DFT results

| compound | symmetry | theory | result |
|---|---|---|---|
| NaSi3As3 | P63/m, no. 176 | r2SCAN+rVV10 | bulk modulus B0 21 GPa |
| Mg5In2Ga4O24P4 | C2/m, no. 12 | DFT-r2SCAN | calculated minimum direct energy gap 4.21 eV; calculated band gap with SOC 4.17 eV |
| NiCuS4 | P21/c, no. 14 | DFT-r2SCAN | total magnetic moment per atom 0.00 μB per atom |
| MgCuAgSiTe4 | I-4, no. 82 | r2SCAN+rVV10 | bulk modulus B0 50 GPa |